Calculated properties

Formula & System & Theory & Bond length averaged over the stretching bonds [Å] \\
\hline
α-cristobalite SiO$_2$(101) slab bearing 4.9 single silanols (≡Si-OH) per square nanometer of surface & band of the O-H stretch of OH bonded to Hf (the lower in wavenumber of 2 such; one mode per cell) at the reacting site before the step O-HfCl(OH)2* + H2O → O-Hf(OH)3* + HCl (earlier: HfCl4 binds at O-H and loses Cl as HCl, then H2O replaces the grafted group's Cl with OH, releasing HCl (twice)), 1.6 nm² cell & rev-vdW-DF2 & 0.973 \\